Calculated properties

1. gas-phase reaction Hf(CH3)2Cp2 + SiH(OSiH3)3 → HfH(CH3)Cp2 + Si(CH3)(OSiH3)3, second reactant: a molecular model of a hydride; surface modeled: silica: PBE0-D3(BJ)//ωB97X-D3(BJ) (remark: not checked against measurements) enthalpy of reaction at 298 K -32.1 kJ/mol
2. gas-phase reaction Ru(dmbd)(CO)3 → Ru(dmbd)(CO)2 + CO, dmbd: 2,3-dimethylbutadiene: ωB97M-V//PBE0-D3(BJ) (remark: this method missed its lab check) reaction enthalpy at 298 K 163.2 kJ/mol
3. the gas-phase reaction Al(CH3CH(CH2)CH3)2(MeCp) → Al(CH3CH(CH2)CH3)(MeCp)(CH3) + CH3CHCH2: CCSD(T)//PBE0-D3(BJ) (remark: not checked against measurements) reaction enthalpy at 298 K 80.3 kJ/mol
4. gas-phase reaction Ti(C5Me5)(OMe)3 + HF → Ti(C5Me5)F(OMe)2 + MeOH: r2SCAN-D4//PBE0-D3(BJ) (remark: not checked against measurements) reaction enthalpy at 298 K -49.7 kJ/mol
5. gas-phase reaction Rh(EtCp)(CO)2 → Rh(EtCp)(CO) + CO: r2SCAN+rVV10//PBE0-D3(BJ) (remark: not checked against measurements; a ground state's spin is unsure) reaction enthalpy at 298 K 250.5 kJ/mol
6. the gas-phase reaction GaMe2(OMe) → GaHMe2 + HCHO: CCSD(T)//PBE0-D3(BJ) (remark: not checked against measurements) reaction enthalpy at 298 K 156.1 kJ/mol
7. gas-phase reaction WOBr2 → WBr2 + O: RPBE//PBE0-D3(BJ) (remark: not checked against measurements; a ground state's spin is unsure) reaction enthalpy at 298 K 746.6 kJ/mol
8. the gas-phase reaction Si(NEtMe)(OMe)3 → SiH(OMe)3 + MeN=CHMe: ωB97M(2)//PBE0-D3(BJ) (remark: not checked against measurements) reaction enthalpy at 298 K 147.7 kJ/mol
9. the gas-phase reaction Al(C2H5)2Cp → Al(C2H5)2 + Cp: PBE0-D3(BJ) (remark: not checked against measurements) reaction enthalpy at 298 K 330.5 kJ/mol, ΔS$_{reaction}$ (T = 298 K, P = 1 bar) 199 J/(mol K)
10. gas-phase reaction SnH3(NCO) → SnH2 + HNCO: r2SCAN-D4//PBE0-D3(BJ) (remark: not checked against measurements) reaction enthalpy at 298 K 126.4 kJ/mol
11. gas-phase reaction MoOF4 → MoF4 + O: ωB97M(2)//PBE0-D3(BJ) (remark: not checked against measurements) reaction enthalpy at 298 K 595.4 kJ/mol
12. gas-phase reaction Al(CH3)ClF → Al(CH3)Cl + F: PBE0-D3(BJ) (remark: not checked against measurements) reaction enthalpy at 298 K 629.5 kJ/mol, ΔS$_{reaction}$ (T = 298 K, P = 1 bar) 134 J/(mol K)